Computed values

## V2ZnCu (P4mm, no. 99), on the lattice of V2AuCu
AM05 results
electronic density of states near the Fermi level (within about 0.2 eV): 1.030 states/eV per atom
mean magnitude of the group velocity on the Fermi surface: 3.183 10⁵ m/s

## A15 Zr3Sn
r2SCAN-L results
enthalpy of formation: -0.35 eV per atom

## InGa3Al2P6 (Pmm2)
PET-OMAD-S+D3(BJ) (machine-learned potential) results
θD^el: 393.5 K

## CsMgTlF4 (I4mm)
GW (G₀W₀@PBEsol) results
theoretical energy gap: 6.65 eV

## Ta2Au (P4/nmm, no. 129)
HISS+SOC results
theoretical energy gap: 0.00 eV

## Pb3Si2C3 (Fmm2)
PET-MAD-S 1.6 (machine-learned potential) results
remark: without LO-TO splitting
highest-frequency Γ mode without LO–TO splitting: 949 cm⁻¹

## KLiMgSe2 (I-4m2, no. 119)
LDA results
average volume per atom: 23.2 Å3/atom

## Ga5AlN6 (Pmm2)
GFN1-xTB (tight binding) results
average volume per atom: 12.8 Å3/atom